Simulation summary

the reactant complex of the gas-phase oxidative addition Ru(cymene) + NH3 → RuH(cymene)(NH2), triplet; cymene: p-cymene; ωB97M-V//ωB97X-D3(BJ) (ωB97X-V for some structures) (remark: not checked against measurements); H(298 K) − ΣH(free reactants, 298 K) -92.7 kJ/mol
reaction MoBr$_4$* + SiH$_3$* → MoBr$_3$* + SiH$_3$Br* on the Si-terminated Mo$_3$Si(110) surface; harmonic transition-state theory on RPBE//rev-vdW-DF2 (remark: only an estimate, as no saddle converged); log10 of the forward rate constant in site⁻¹ s⁻¹ at 200 °C and unit coverages 4.9; log10 of the forward rate constant in site⁻¹ s⁻¹ at 300 °C and unit coverages 6.4; log10 of the forward rate constant in site⁻¹ s⁻¹ at 400 °C and unit coverages 7.5; log₁₀(k_−1/s⁻¹), reverse step, per site with θ = 1 for each reacting adsorbate, T = 300 °C 1.2